{"formula": "rhombohedral La3O6Y", "sg": "R-3, rhombohedral", "case": "window: 120 400", "xc": "HSE06", "dominant Raman peak position (HSE06, 120–400 cm⁻¹ window) [cm⁻¹]": 287, "HSE06 Raman efficiency of the most intense line between 120 and 400 cm⁻¹ [10⁻⁹ per cm and steradian]": 115.2, "HSE06-calculated total Raman efficiency S_tot in the 120–400 cm⁻¹ window without LO lines [10⁻⁹ per cm and steradian]": 371.8, "integrated intensity of the strongest Raman peak between 120 and 400 cm⁻¹ relative to the whole spectrum (HSE06) [%]": 28, "ω_max(Γ) in HSE06 without LO-TO splitting [cm⁻¹]": 563}